Simulation summary

We ran DFT (r2SCAN) on CaCu4Al2 (I4/mmm) and found that its Cu 3d electron count per atom (filled states) is 9.8, its barycentre of the filled part of the Cu 3d band referenced to the Fermi energy is -3.34 eV, its Al 3p electron count per atom (filled states) is 2.9 and its barycentre of the filled part of the Al 3p band referenced to the Fermi energy is -3.53 eV.